First-principles data

When a (1 0 0)-oriented surface of ScSrAs (No. 129) (thickness t = 19.1 Å) is calculated with HSE06 (remark: doubtful: it includes the strain energy of another functional's geometry), the surface energy per unit area is 0.79 J/m².